With MACE-MPA-0 (machine-learned potential), we obtain for PbCdRh2Li4 in R3m, #160 an E_f of -0.27 eV/atom.

Calculations on InLiNa2F6 in Fm-3m, #225 with HSE06@PBE yield a computed band gap E_g of 7.10 eV.